Simulation summary

Crystal, Symmetry, System, Functional, "Defect's donor level, below the conduction-band bottom [eV]", "Defect's acceptor level, above the valence-band top [eV]", "Defect's deepest level, from the nearer band edge [eV]", Formation energy of interstitial H⁺ at the valence-band top [eV]
BeHgSi2As4, I-4, interstitial H, "r2SCAN+rVV10, against HSE06's band edges", 0.95, 0.73, 0.73, 1.12